Formula, Space group, System, Functional, Result
F4SnZn, C2/c, -, r2SCAN, "electrons per atom (filled shells, F 2p) 5.7; band centre from the valence band top (filled shells, F 2p) -4.23 eV"
Cl3Cs, R-3m, -, r2SCAN, r2SCAN gap without the coupling 2.78 eV
BrPoSc, Pmmn, -, r2SCAN+rVV10, electron mass (along b) 0.64 m_e; electron mass (along a) 1.0 m_e; electron mass (along c) 2.9 m_e
YIr2CuB, P4/mmm, -, r2SCAN, field gradient Vzz (B) 1.16 ×10²¹ V/m²; field gradient's asymmetry (B) 0.00; quadrupole coupling size (B) 1.13 MHz; highest NQR line (B) 0.567 MHz
GaSiSrZn2, I4mm, -, r2SCAN, absorption of a small sphere in water (400 to 700 nm) 11 μm²/μm³; absorption of a small sphere in water (700 to 1350 nm) 7.7 μm²/μm³
SrCdGa4O8, Imm2, -, r2SCAN, electron density of states mass 0.30 m_e; effective density of conduction states at 300 K 4.2e+18 per cm³; distance to the next conduction band 4.17 eV; hole mass 3.9 m_e; hole density of states mass 7.5 m_e; effective density of valence states at 300 K 5.1e+20 per cm³
Re3IBr8, Cm, -, r2SCAN+rVV10, energy above hull 0.0 meV/atom; cohesive energy 3.51 eV/atom; density 5.94 g/cm³; formation energy with spin-orbit coupling -0.379 eV/atom
AgBaS3Y, P21/m, -, r2SCAN+rVV10, electron density of states mass 0.62 m_e; effective density of conduction states at 300 K 1.2e+19 per cm³; distance to the next conduction band 0.42 eV; hole mass 1.2 m_e; hole density of states mass 1.9 m_e; effective density of valence states at 300 K 6.8e+19 per cm³
Li3PuS3, R-3, -, r2SCAN, net moment 0.7 μB/atom
IrMnPtTa, Pmmm, -, r2SCAN, resistivity times mean free path along worst axis 13.5 ×10⁻¹⁶ Ω m²; spin polarisation of current -65 %
Li4NiO6Ru, C2, -, r2SCAN+U, field gradient Vzz (Ni) -6.11 ×10²¹ V/m²; field gradient's asymmetry (Ni) 0.05; quadrupole coupling size (Ni) 23.9 MHz; highest NQR line (Ni) 12.0 MHz; field gradient Vzz (Ru) 3.32 ×10²¹ V/m²; field gradient's asymmetry (Ru) 0.52
InMg2Pd, P63/mmc, -, r2SCAN, nearest neighbours (Pd–In) 2.68 Å; nearest neighbours (Mg–Pd) 2.78 Å
CuGaGeS4, I-4, -, r2SCAN, electron mass (in the ab plane) 0.39 m_e; electron mass (along c) 0.48 m_e
La2Ni4PtSb3, P-4m2, 121Sb Mössbauer spectroscopy, r2SCAN, mean isomer shift against InSb 1.94 mm/s
Ag2Cl8KMn, P-1, -, r2SCAN+U+rVV10, nearest neighbours (Mn–Cl) 2.29 Å; nearest neighbours (Ag–Cl) 2.44 Å; nearest neighbours (K–Cl) 3.16 Å
CuMg2O8Ta2, C2/c, -, r2SCAN, "sizes of spin moments (with spin-orbit coupling, Cu) 0.71 μB; net spin moment (with spin-orbit coupling) 1.00 μB per formula unit"
Ba5Ga5Ge, P-6m2, -, r2SCAN, interband ε2 (3 eV) 16; interband ε2 (5 eV) 4.1
Y3Pd5Si, Imma, -, r2SCAN, field gradient Vzz (Si) 0.38 ×10²¹ V/m²; field gradient's asymmetry (Si) 0.80
tin(IV) iodate, P-1, -, r2SCAN+rVV10, electron mass (at 13° from the normal to the ab plane) 0.65 m_e; electron mass (at 18° from [110]) 0.97 m_e; electron mass (at 4° from [1−10]) 1.7 m_e
Cr2Mn3O24P6Sn, P1, -, r2SCAN+U, net moment 0.0 μB/atom
BaBi2CaMg, Cmc21, -, r2SCAN with spin–orbit coupling, valence spin splitting 28 meV; valence spin splitting coefficient α 0.68 eV Å; conduction spin splitting 0.00 meV; conduction spin splitting coefficient α 0.28 eV Å
Ag2PdZn, P4/mmm, -, r2SCAN, computed band gap 0.0 eV
V2Ni4Pt3, P-1, -, r2SCAN, net moment 0.1 μB/atom
La2SnZn2, P4/mbm, -, r2SCAN, absorption of a small sphere in water (400 to 700 nm) 16 μm²/μm³; absorption of a small sphere in water (700 to 1350 nm) 4.5 μm²/μm³